1. low-density non-crystalline InGaZnO4 (mass density 5.53 g/cm³), Ga atom (bonded to 4 O; 3.82 Å from the defect) at an O vacancy (charge 0; the missing O was bonded to 1 In and 2 Ga; nearest metals Ga at 1.6 Å, In at 1.7 Å, Ga at 2.5 Å, Zn at 3.0 Å and Ga at 3.5 Å): r²SCAN (remark: such values missed their lab check; a learned potential made the glass) ⁷¹Ga quadrupole coupling C_Q (eQV_zz/h) -10.1 MHz, ηQ 0.15
2. H-covered Ge(111), band of the Ge-H stretch of GeH bonded to three Ge (one mode per cell) at the reacting site before the step GeH3(g) + H* → GeH4(g) (at a surface Ge atom), 1.2 nm² cell: PBEsol average bond length for the stretching mode 1.553 Å
3. reactant complex of the gas-phase reaction Al(CH3CH(CH3)O)(CH3)2 + cyclo[CH2SiH2CH2SiH2] → Al(CH2SiH2CH2SiH2OCH(CH3)2)(CH3)2, singlet; second reactant: a molecular model of a carbosilane ring of two Si; surface modeled: a low-k organosilicate: ωB97X-D3(BJ) r_Al–O (bond cleaved in the reaction) 1.72 Å, Mayer bond order (MBO) of the Al–O bond cleaved during the reaction 0.99, r_Si–C (bond cleaved in the reaction) 1.87 Å, Mayer bond order (MBO) of the Si–C bond cleaved during the reaction 1.07, r(Al–C) for the bond made in the reaction 3.68 Å, Mayer bond order of the Al–C bond formed in the reaction 0.00
4. loss of Br⁻ from FeBr2 on gas-phase electron attachment to leave neutral FeBr: ωB97M-V//ωB97X-D3(BJ) (remark: not checked against measurements; a ground state's spin is unsure) reaction threshold energy from thermochemistry at 0 K 0.89 eV
5. clean copper (111) surface, reaction Hf(NMe2)4 → C8H23HfN4* + H* (by C-H scission; Hf(NMe2)4 = tetrakis(dimethylamido)hafnium) at a full inhibitor layer of 1,2,4-triazole (bound by triazole → C2H2N3* + ½ H2; 5.4 per nm²), surface cell area 1.48 nm²: r²SCAN+rVV10 (remark: the inhibitors move aside, over an unknown barrier) Bader net atomic charge of the reacting Cu at the saddle point 0.06 e, Bader net atomic charge of the reacting C at the saddle point 0.59 e, Bader net atomic charge of the reacting H at the saddle point -0.18 e
6. substitutional I at the Al site 2.1 Å below the Al/Ni-terminated NiAl(110) surface: rev-vdW-DF2 height of I relative to the top atomic plane of the clean surface -1.91 Å, I displacement from the ideal lattice site 0.22 Å, shortest I–Ni distance 2.50 Å, shortest I–Al distance 2.97 Å, net charge on iodine (Bader partitioning) -0.24 e, maximum host-atom displacement Δr_max 0.28 Å
7. reaction Ru(PhEt)(chd)* + O* → Ru(cyclo[C(CHCH3)CHCHCHCHCH])(chd)* + OH* on Ru(0001) precovered with 5.0 O per nm², 1.59 nm² cell, PhEt: ethylbenzene, chd: 1,3-cyclohexadiene: rev-vdW-DF2 C-H separation at the saddle point for the dissociating bond 1.70 Å, TS H···O distance (bond formation) 1.03 Å, modulus of the imaginary harmonic frequency of the transition structure on a rigid slab 111 cm^-1, q_Bader(ads) at the TS -0.56 e, change in forward activation energy on including zero-point energy -0.14 eV
8. clean TiN(100) surface, reaction [Cl]* + Ru(EtCp)2 → EtCp* + [Cl]Ru(EtCp) (Ru(EtCp)2 = bis(ethylcyclopentadienyl)ruthenium) at a full inhibitor layer of chlorotrimethylsilane (bound by SiMe3Cl → SiC3H9* + Cl*; 2.2 per nm²), less one molecule per cell,, 1.78 nm² surface unit cell, gas-phase pressure of 10 Pa: transition-state theory on r²SCAN+rVV10 (remark: not checked against measurements; no saddle was found; the products lie above the transition state; with estimated vibrations) log10(net TOF / s⁻¹) at 150 °C, without competing reactions -25.5, log10(net TOF / s⁻¹) at 250 °C, without competing reactions -17.6, log10(net TOF / s⁻¹) at 350 °C, without competing reactions -14.0
9. a free-standing (111) film of 3 cation layers cut from monoclinic (P21/c) HfO2, with 4 H2O taken up on each face per 49 Å² cell: r²SCAN+rVV10 (remark: not checked against measurements) avg. bond length of surface O (CN = 3) 2.10 Å, average Bader charge of 3-fold coordinated surface O -1.31 e, avg. bond length of surface O (CN = 4) 2.18 Å, average Bader charge of 4-fold coordinated surface O -1.35 e, ⟨M–OH⟩ bond length for surface OH on 1 metal center 2.11 Å, average Bader charge of surface OH bonded to 1 cation -0.70 e
10. Ge-substituted InAs (F-43m, 3.7% Ge occupancy on the As site, 6.6×10²⁰ cm⁻³), neutral dopants in a periodic supercell, lattice constants fixed at the undoped r2SCAN+rVV10 values, without SOC: LAK on r²SCAN geometries (remark: not checked against measurements) ratio of doped to pristine band group velocity at the Fermi level, with supercell folding corrected for 0.99, retained spectral weight (unfolded band, Fermi surface) 81 %, Ge-derived fraction of the band at the Fermi level EF 11 %, fraction of the band on the replaced host atom prior to doping, at the Fermi surface 2.7 %
11. amorphous Ga2O3 (a-Ga2O3), Ga atom (bonded to 4 O at 1.83 to 1.93 Å), non-defective cell, melt-quench realization 1: HSE06 on r²SCAN geometries (remark: such values missed their lab check; a learned potential made the glass) ⁷¹Ga quadrupole coupling C_Q (eQV_zz/h) -12.8 MHz
12. Hf(NMe2)4 adsorbed on a free monolayer of h-BN, 0.74 intact molecules per nm²: RPBE-D3//r²SCAN+rVV10 (remark: not checked against measurements) Ead (negative values indicate attraction to the surface) -0.63 eV
13. half-monolayer (2×1) phase of O in triply coordinated sites on Mo(110), surface Mo atom (bonded to O and 10 Mo, and to N of the adsorbate; 1.2 Å below the adsorbate-free surface's top heavy atom; one of 2 alike) beside intact adsorbed N2O, coverage 0.89 × 10¹⁴ cm⁻²: r²SCAN+rVV10 (remark: at best metastable, as a reacted form is lower) Mo-O bond distance 2.04 Å, shortest Mo–Mo bond length 2.54 Å, longest Mo–Mo bond length 3.50 Å, surface–adsorbate Mo–N bond length 2.05 Å
14. loss of Cl⁻ from Ge(SiCl3)Cl3 on gas-phase electron attachment to leave neutral Ge(SiCl3)Cl2: PBE0-D3(BJ)//ωB97X-D3(BJ) (remark: not checked against measurements) reaction threshold energy from thermochemistry at 0 K 0.25 eV
15. SiBCN glass (H atomic fraction 8%, model stoichiometry Si28B24N54C8H10), reaction B-N + NH3 → B-NH2 + H-N of one molecule with one B-N bond, one site selected for a low TS, d(B–N) = 1.46 Å, neighbors: 1 N + 2 C (attacked B), 1 B + 2 Si (leaving N), angles to the bond at N = 98°, 130°: r²SCAN on r²SCAN+rVV10 geometries (remark: the same calculation in r2SCAN+rVV10 missed its lab check on reaction energies; the glass is a bond-switching model; this glass's gap and easiest reactions may be those of defects; the attacked bond doesn't fully break) reaction energy ΔE referenced to the isolated molecule and the bare glass, negative if favorable -0.40 eV
16. GaSb, In(Ga) defect, uncharged defects, concentration 1×10^20 cm^-3: r²SCAN + T-matrix and Boltzmann transport (remark: this method missed its lab check) κ_lat at 300 K with boundary scattering (L = 20 nm) 4.03 W m⁻¹ K⁻¹, κ_lat at 300 K with boundary scattering (L = 100 nm) 8.63 W m⁻¹ K⁻¹, κ_lat at 300 K with boundary scattering (L = 1000 nm) 17.0 W m⁻¹ K⁻¹
17. H-covered Si(001)-2×1, loss peak (mostly the Ge-H stretch of GeH bonded to Ge and two Si) in the infrared difference spectrum (after less before, reacting groups only, field normal to the surface, 20 cm-1 line width) of the step BH3(g) + H* → BH2* + H2(g) (at a surface Ge atom next to Ge), 2.4 nm² cell: r²SCAN+rVV10 (remark: not checked against measurements; this method's intensities are noisy on Si and Ge, and weak ones by twofold or more; the product may have lower forms) lost infrared intensity, normalised to one cell and quoted for a single line of matching height 52 km/mol
18. the gas-phase reaction W(OiPr)6 → WH(OiPr)5 + Me2CO: PBE0-D3(BJ) (remark: not checked against measurements) reaction enthalpy at 298 K 153.5 kJ/mol, reaction entropy ΔSr (298 K, 1 bar) 219 J/(mol K)
19. hydroxylated wurtzite ZnO(0001) (5.6 bridging OH/nm²), surface Zn atom (bonded to 4 O; 1.3 Å below the adsorbate-free surface's top heavy atom; one of 4 alike) beside reacted InMe3 (split into C2H6In (on O) and CH3 (on Zn)), coverage 0.92 × 10¹⁴ cm⁻²: r²SCAN ΔSCF on r²SCAN+rVV10 geometries (remark: its lab check passed, but had no case like this; the slab has an unscreened polarization field; other products may be lower) ΔBE_final(Zn 2p3/2) vs. substrate peak 0.19 eV
20. α-quartz SiO2(0001) with 9.7 geminal silanols per nm², etch step (*O)2Si(OH)2 + HF(g) → (*O)2SiF(OH) + H2O(g) (HF replacing OH, with a neighbouring group of the surface as the proton's relay), 1.44 nm² cell: rev-vdW-DF2//r²SCAN+rVV10 (remark: r2SCAN+rVV10 missed its lab check on barriers; a lower path may exist) intrinsic barrier from the adsorbed state 1.25 eV, energy of the transition state relative to the isolated reactants 0.71 eV, ETS − E_products(ads) 1.07 eV
21. gas-phase reaction YCl2(NEt2) → YCl2 + NEt2: ωB97M-V//PBE0-D3(BJ) (remark: not checked against measurements) bond-breaking enthalpy at 298 K 372.5 kJ/mol, ΔG_rxn at 298 K and 1 bar 320 kJ/mol, ΔG_rxn at 500 K and 1 bar 282 kJ/mol, ΔG_rxn at 700 K and 1 bar 244 kJ/mol
22. a single Ir adatom at a close-packed step of W(110): PBEsol ΔE(terrace → step foot) -0.256 eV
23. Al(C2H5)2Cl adsorbed on IrAl(110) exposing both Al and Ir atoms: rev-vdW-DF2 (remark: this method missed its lab check) adsorption energy, with more negative values meaning stronger binding -2.12 eV, E_f (vs. Al(s), CH4(g), HCl(g), H2(g)) -0.39 eV
24. a-InGaZnO (In:Ga:Zn = 2:1:3), O atom (neighbours Ga at 2.01 Å (which has 4 O), Ga at 2.01 Å (4 O), Zn at 2.06 Å (4 O), Zn at 2.14 Å (4 O); 2.21 Å from the defect) at an O vacancy (charge +2; the missing O was bonded to 1 In, 1 Ga and 2 Zn; nearest metals Zn at 2.1 Å, Zn at 2.2 Å, In at 2.4 Å, Ga at 2.5 Å and In at 3.0 Å): r²SCAN ΔSCF (remark: not checked against measurements; a learned potential made the glass; without the cell's charged background, about 0.2 eV higher per unit of positive charge) XPS chemical shift ΔEb of the O 1s level relative to its mean in the defect-free film 1.17 eV
25. structure with 4 atomic layers of rocksalt TaN (001) sandwiched between hcp ruthenium (0001) leads, films in order from the bottom, supercell of 15/10/15 surface cells, strained ≤ 1.8% to match, close-packed rows of each film at 4° then 4° to those of the film below: r²SCAN (remark: an idealized interface) interfacial interlayer distance at the upper TaN/Ru interface 2.51 Å, shortest N–Ru interatomic distance at the upper Ru/TaN interface 2.30 Å, shortest Ta–Ru interatomic distance at the upper Ru/TaN interface 2.45 Å
26. gas-phase silylation CoCp2 + SiH4 → Co(SiH3)Cp + CpH: transition-state theory with Eckart tunneling on ωB97M-V//ωB97X-D3(BJ) (remark: not checked against measurements; part of the path wasn't followed, so the barrier may be higher; needs a change of spin, so may be far slower) log10 reaction rate constant at 100 °C in the infinite-pressure limit (spin-doublet route, k in cm³ molecule⁻¹ s⁻¹) -32.3, log10 reaction rate constant at 200 °C in the infinite-pressure limit (spin-doublet route, k in cm³ molecule⁻¹ s⁻¹) -28.2, log10 reaction rate constant at 300 °C in the infinite-pressure limit (spin-doublet route, k in cm³ molecule⁻¹ s⁻¹) -25.5, log10 reaction rate constant at 400 °C in the infinite-pressure limit (spin-doublet route, k in cm³ molecule⁻¹ s⁻¹) -23.6
27. monoclinic ZrO2 in P21/c, interstitial C, charge -1, spin 1/2, about C1 symmetry, nucleus: Zr with 7 O at 2.13 to 2.33 Å and 1 C at 2.19 Å, 2.19 Å from the atom with the most spin: DD-PBE0 on HSE06 geometries (remark: this charge is never the stable one) quadrupolar coupling constant of ⁹¹Zr -20.9 MHz, ∫(ρ↑ − ρ↓) dV over the atom's Voronoi cell 0.027 electrons
28. wurtzite-type AlN with scandium on 25% of the cation sites, filling adjoining basal planes sequentially, mechanically free, Al36Sc12N48 cell, homogeneous polarity inversion along the layered hexagonal pathway: HSE06 on r²SCAN+rVV10 geometries calculated VBM–CBM gap (at the transition state) 3.84 eV
29. aqueous cleavage of the Si-H bond of Si(SiH3)3-H (a cluster model of silicon) by acid hydrolysis with H3O⁺, 1 M etchant, +3 explicit H2O, direct reaction, no adduct formed: PBE0-D3(BJ)/SMD//B3LYP-D4 (remark: this method missed its lab check; probably too high, as the hydronium must stay beside the bond) ΔG‡ at 25 °C (maximum rise in G from the reactants or any prior minimum) 130.6 kJ/mol, log10 of the Eyring rate constant per bond (s⁻¹) at 25 °C and 1 M etchant -10.1
30. NO/AlN(10-10) adsorption system with a bare substrate, 1.08 intact molecules per nm²: r²SCAN+rVV10 E_def(surface) 0.61 eV, adsorbate preparation energy 1.71 eV, adsorbate-surface interaction energy relative to the deformed fragments -3.94 eV, nonlocal correlation contribution to the adsorption energy (dispersion) -0.13 eV, adsorption ΔZPE 0.06 eV, maximum harmonic frequency of the adsorbate 1025 cm^-1
31. gas-phase reaction Zr(NCO)4 → Zr(NCO)3 + NCO: PBE0-D3(BJ) (remark: not checked against measurements) bond-breaking enthalpy at 298 K 494.4 kJ/mol, reaction entropy ΔSr (298 K, 1 bar) 181 J/(mol K)
32. a-Si3N4 with 4.3 NH2/nm² and 4.3 NH/nm², etch step (*N)Si(OH)3 + H2O(g) → *NH + Si(OH)4(g) (H2O breaking the last Si-N back bond; once the site has reacted with 2 H2O), at the Si atom initially coordinated to three O at 1.62, 1.64 and 1.64 Å and one N at 1.75 Å, breaking the 1.75 Å bond, 1.16 nm² supercell: transition-state theory on RPBE//r²SCAN+rVV10 (remark: r2SCAN+rVV10 missed its lab check on barriers; its edge-sharing tetrahedra may be unusually reactive; one patch of a glass that a learned potential made; one site of one small amorphous model; the surface is metastable, as it has a lower form) log base 10 of the number of barrier crossings per second per open site from the gas at 25 °C and 1 Torr -24.7, log base 10 of the number of barrier crossings per second per open site from the gas at 250 °C and 1 Torr -13.3, log base 10 of the number of barrier crossings per second per open site from the gas at 600 °C and 1 Torr -7.0